Simulation summary

Task: estimate the r2SCAN+rVV10 result for MgLuScIn (F-43m).
Answer: ΔE_f -0.35 eV per atom

Task: estimate the LDA result for Ag3NiCu2Sn2 (Amm2).
Answer: ΔE_f 0.09 eV per atom

Q: What does PET-OMat-S (machine-learned potential) give for Ta3V2CN4 (P-6m2)?
A: The ΔE_f is -1.01 eV per atom.

Q: What does LDA give for CsK4Cl5 (Immm) (remark: doubtful: it includes the strain energy of another functional's geometry)?
A: The ΔE_f is -2.09 eV per atom.

Task: estimate the BEEF-vdW result for Au2CuSbSe4 (I-42m).
Answer: ΔE_f -0.02 eV per atom

Q: What does r²SCAN give for chalcopyrite BeCN2?
A: The ΔE_f is -0.49 eV per atom.

Q: What does LDA give for InGaAl2P3As (Cm)?
A: The ΔE_f is -0.43 eV per atom.

Task: estimate the mBEEF result for Ca2Sb2O7 (C2/m) (remark: doubtful: the cell isn't fully relaxed).
Answer: ΔE_f -2.28 eV per atom

Task: estimate the HSE result for MgPt3In2 (P-3m1) (remark: doubtful: it includes the strain energy of another functional's geometry).
Answer: ΔE_f -0.73 eV per atom

Task: estimate the LDA result for Cs2PdH6 (Fm-3m).
Answer: ΔE_f -0.38 eV per atom

Q: What does rSCAN give for Mo4GaGeC2 (P-6m2) (remark: doubtful: it includes the strain energy of another functional's geometry)?
A: The ΔE_f is -0.16 eV per atom.

Task: estimate the LDA result for Ti2CSb (R-3m).
Answer: ΔE_f -0.74 eV per atom

Q: What does AM05 give for Ga2AlIn2Sb5 (R3m)?
A: The ΔE_f is -0.09 eV per atom.

Q: What does GGA-PBEsol give for InScGaAl2N5 (Cm)?
A: The ΔE_f is -0.98 eV per atom.

Q: What does HSE give for SrAg2Au (R3m)?
A: The ΔE_f is -0.32 eV per atom.

Task: estimate the SevenNet-0 (machine-learned potential) result for TaAuPtPd (I-4m2).
Answer: ΔE_f -0.43 eV per atom

Q: What does LDA give for YInN2 (I4_1/amd) (remark: doubtful: it includes the strain energy of another functional's geometry)?
A: The ΔE_f is -1.05 eV per atom.

Q: What does SG4 give for CsIF (I4/mmm)?
A: The ΔE_f is -1.82 eV per atom.

Q: What does GGA-PBEsol give for FrRb3I4 (Cmmm)?
A: The ΔE_f is -1.64 eV per atom.

Task: estimate the HSE result for Mo2W3C5 (Amm2) (remark: doubtful: it includes the strain energy of another functional's geometry).
Answer: ΔE_f -0.20 eV per atom

Task: estimate the r²SCAN result for Sn3N4 (R-3m).
Answer: ΔE_f 0.40 eV per atom

Task: estimate the mBEEF result for HfMoSn2S8 (C2/m) (remark: doubtful: it includes the strain energy of another functional's geometry).
Answer: ΔE_f -0.68 eV per atom

Task: estimate the r²SCAN result for MoVN2 (P-6).
Answer: ΔE_f -0.91 eV per atom

Task: estimate the HSE result for HfRhCuAl (F-43m).
Answer: ΔE_f -0.74 eV per atom

Q: What does r2SCAN+SOC give for Li3BiTe4 (Cmmm) (remark: doubtful: it includes the strain energy of another functional's geometry)?
A: The ΔE_f is -0.58 eV per atom.

Q: What does LDA give for Sr2AgAs (R-3m) (remark: doubtful: it relaxed to a cell whose proportions differ from the given one's by over 8%)?
A: The ΔE_f is -0.68 eV per atom.

Task: estimate the r²SCAN result for ScPd2In2 (P-3m1).
Answer: ΔE_f -0.75 eV per atom

Task: estimate the optB88-vdW result for PtTe (R3m).
Answer: ΔE_f -0.10 eV per atom

Q: What does LDA give for CaMg2Cd3 (P4/mmm) (remark: doubtful: it includes the strain energy of another functional's geometry)?
A: The ΔE_f is -0.22 eV per atom.

Task: estimate the r2SCAN+rVV10 result for VSn3S5Se3 (Pm).
Answer: ΔE_f -0.61 eV per atom

Task: estimate the rVV10 result for AlBiSe3 (C2/m).
Answer: ΔE_f -0.43 eV per atom

Task: estimate the GGA-PBEsol result for CdZnS2 (P6_3mc).
Answer: ΔE_f -0.69 eV per atom